DFT results

1. cubic Rh7Nb [Fm-3m]: AM05 cell volume per atom 13.8 A^3/atom
2. β-Y2Si2O7 [C2/m], at 3 GPa: MGGAC calculated energy band gap 5.82 eV
3. triclinic C6H12Cl2HgN4O3 [P-1]: HSE06+D3 calculated energy band gap 4.38 eV
4. YNiO3 [Pnma]: PBEsol calculated energy band gap 0.00 eV
5. BaMnO3 [P-3m1]: HSE06 (remark: not the ground state) calculated energy band gap 1.31 eV
6. SmAsO4 [I41/a]: r2SCAN maximum spin magnetic moment on a single atom 4.937 μ_B
7. triclinic C46H54Si2 [P-1]: GW (G₀W₀@r²SCAN) calculated minimum direct band gap 2.620 eV
8. rhombohedral Ag4LaSr3 [R-3m]: GAM calculated energy band gap 0.00 eV